{"formula": "F4Lu2O3Zr", "sg": "C2", "case": "gap: HSE06, wavelength: 589, thickness: 500", "xc": "r2SCAN with independent particles and HSE06's gap, where absorption reaches 1 per μm", "remark": "by direct transitions alone, 0.14 eV above the indirect gap", "photon energy at which absorption reaches 1 per μm [eV]": 6.85}
{"formula": "corundum-type Mg4O9Ta2", "xc": "HSE06", "calculated least direct gap [eV]": 6.03, "density [g/cm³]": 6.20, "energy above competing phases [meV/atom]": -28}
{"formula": "CsTaF6", "sg": "F-43m", "xc": "r2SCAN", "shear modulus [GPa]": 0.0, "Young's modulus [GPa]": 1}
{"formula": "Ca5Mn2Na4Te9", "sg": "I4/mmm", "xc": "r2SCAN", "density [g/cm³]": 4.22, "energy above competing phases [meV/atom]": 51, "cohesive energy [eV/atom]": 3.47}